With r²SCAN, we obtain for Cd2PdCa (space group Pnma, no. 62) an enthalpy of formation of -0.53 eV per atom.